{"formula": "CdC4O4·2H2O", "sg": "P21/c, no. 14", "xc": "r2SCAN+rVV10", "electrons per atom (filled shells, O 2p)": 4.9, "band centre from the valence band top (filled shells, O 2p) [eV]": -4.78}
{"formula": "Cs2RbKI4", "sg": "P2/m, no. 10", "xc": "r2SCAN+rVV10", "electrons per atom (filled shells, Cs 5p)": 6.0, "band centre from the valence band top (filled shells, Cs 5p) [eV]": -6.90, "electrons per atom (filled shells, Rb 4p)": 6.0, "band centre from the valence band top (filled shells, Rb 4p) [eV]": -9.30, "electrons per atom (filled shells, K 3p)": 6.0, "band centre from the valence band top (filled shells, K 3p) [eV]": -12.29}
{"formula": "Sc8MnGa2", "sg": "Immm, no. 71", "xc": "DFT (r2SCAN)", "electrons per atom (filled shells, Ga 4p)": 3.0, "band centre from the Fermi level (filled shells, Ga 4p) [eV]": -1.96}
{"formula": "Tl2Pb3I8", "sg": "C2/m, no. 12", "xc": "r2SCAN+rVV10", "electrons per atom (filled shells, Tl 6s)": 2.0, "band centre from the valence band top (filled shells, Tl 6s) [eV]": -4.09, "electrons per atom (filled shells, Tl 6p)": 0.9, "electrons per atom (filled shells, Pb 6s)": 2.0, "band centre from the valence band top (filled shells, Pb 6s) [eV]": -6.97, "electrons per atom (filled shells, Pb 6p)": 1.6}
{"formula": "Rb8HBr3Cl4", "sg": "R-3m", "xc": "r2SCAN+rVV10", "electrons per atom (filled shells, Cl 3p)": 5.8, "band centre from the valence band top (filled shells, Cl 3p) [eV]": -2.51}
{"formula": "BaTb2Te4", "sg": "Pnma, no. 62", "xc": "r2SCAN+rVV10", "electrons per atom (filled shells, Ba 5p)": 6.0, "band centre from the valence band top (filled shells, Ba 5p) [eV]": -13.33, "electrons per atom (filled shells, Tb 5d)": 1.9, "electrons per atom (filled shells, Te 5s)": 1.7, "band centre from the valence band top (filled shells, Te 5s) [eV]": -10.38, "electrons per atom (filled shells, Te 5p)": 4.8}
{"formula": "Mn3Pd2Pt3", "sg": "Cmmm, no. 65", "xc": "DFT (r2SCAN)", "electrons per atom (filled shells, Mn 3d)": 5.5, "band centre from the Fermi level (filled shells, Mn 3d) [eV]": -3.06, "electrons per atom (filled shells, Pd 4d)": 9.3, "band centre from the Fermi level (filled shells, Pd 4d) [eV]": -3.05, "electrons per atom (filled shells, Pt 5d)": 9.1, "band centre from the Fermi level (filled shells, Pt 5d) [eV]": -3.16}
{"formula": "Sc2PdGe2", "sg": "C2/m", "xc": "DFT (r2SCAN)", "electrons per atom (filled shells, Sc 3d)": 1.8, "band centre from the Fermi level (filled shells, Sc 3d) [eV]": -1.97, "electrons per atom (filled shells, Pd 4d)": 9.3, "band centre from the Fermi level (filled shells, Pd 4d) [eV]": -3.85, "electrons per atom (filled shells, Ge 4s)": 1.4, "band centre from the Fermi level (filled shells, Ge 4s) [eV]": -9.12}